{"formula": "single Ag adatom on Cu(110) with both in-plane lattice constants reduced by 1.5%", "xc": "transition-state theory on RPBE with r2SCAN+rVV10's prefactor", "remark": "not checked against measurements", "jump rate per path along the easiest diffusion direction at 25 °C [s⁻¹]": 1.6e+08, "jump rate per path along the easiest diffusion direction at 100 °C [s⁻¹]": 1.1e+09, "jump rate per path along the easiest diffusion direction at 250 °C [s⁻¹]": 8.8e+09, "jump rate per path along the easiest diffusion direction at 400 °C [s⁻¹]": 2.9e+10}